Compound	Space group	System	Method	Surface energy σ [J m-2]
trigonal TiV3C2P2	P3m1	(11-20)-oriented surface, 6.1 Å thick film	PET-MAD-S 1.6 (machine-learned potential)	2.59